Computed values

According to HSE06 on r²SCAN+rVV10 geometries, 6-layer WS₂ in the AbA CaC AbA BcB CaC AbA stacking sequence (bottom-up stacking notation, uppercase anions) (remark: not checked against measurements) has a wavefunction weight on layer 5 from the bottom at the conduction band edge E_c of 0.00 % and a wavefunction weight on layer 6 from the bottom at the conduction band edge E_c of 0.00 %.